Simulation summary

Crystal & Symmetry & Theory & Compression modulus [GPa] \\
\hline
Pd$_2$Ni$_5$ & No. 166 & EAM (force field) & 147 \\
MgZn$_3$Se$_3$Te & No. 160 & PET-MAD-S 1.6 (machine-learned potential) & 53 \\